DFT results

PdZrF6 (R-3); DFT (r2SCAN); degree of elongation of the equilibrium particle shape: 1.104; particle flatness (Wulff model): 1; percentage of total facet area from the dominant form in the equilibrium morphology: 62 %; Wulff-averaged surface energy: 0.42 J m⁻²; nanoparticle formation energy (size 5 nm): -2.965 eV per atom; sphericity of the Wulff shape: 0.91
(0001) PbMgO3 surface (R-3, no. 148), against: InP; DFT (r2SCAN) (remark: about 0.5 eV more on a face of like energy); ionisation energy I at the semilocal level: 6.36 eV; EA (semi-local DFT): 4.82 eV
Ba7CaW16O48 (C2/m, no. 12); r2SCAN+U; bulk modulus K: 89 GPa
Co3O2F4 (P21/c), start: HSE06; DFT (HSE06); HSE06 generalized Kohn–Sham gap underlying the G₀W₀ calculation: 2.28 eV
Ag2Au5 (C2/c, no. 15); DFT (r2SCAN); bulk modulus K: 137 GPa
Hf5Si3N (P63/mcm), interstitial O; DFT (r2SCAN) (remark: with one N atom pushed out of its site); effective volume of one added oxygen atom: 5.3 Å^3
Gd2HgO4 (C2/m), (100) surface; DFT (r2SCAN); specific surface energy: 0.6 J m⁻²
lead zirconium oxide (PbZrO3) (Amm2, no. 38); hybrid DFT (HSE06); theoretical minimum direct band gap: 4.01 eV; theoretical density: 7.88 g cm⁻³; E_hull (compound itself excluded from the hull): 49 meV atom⁻¹ [expt.: PbZrO3 (Pbam): density = 8.3 g/cm³]